Calculations on MgNiP in I4/mmm with DFT-LDA yield a ΔE<sub>f</sub> of -0.62 eV atom⁻¹.
With DFT-LDA, we obtain for Bi<sub>2</sub>Se<sub>2</sub>ICl in Cm, No. 8 a ΔE<sub>f</sub> of -0.62 eV atom⁻¹.
Calculations on Y<sub>2</sub>PdGa in P4/mmm, No. 123 with GGA-PBEsol yield a ΔE<sub>f</sub> of -0.75 eV atom⁻¹.
Calculations on TiAg2Au in I4/mmm with HSE (remark: doubtful: it relaxed to a cell whose proportions differ from the given one's by over 8%) yield a ΔE<sub>f</sub> of -0.09 eV atom⁻¹.